First-principles data

A (100)-oriented slab of KCuO₂ (potassium cuprate(III)) (~9 Å thick, outermost K replaced by Na) was studied in HISS, where its calculated lowest direct bandgap equals 3.493 eV.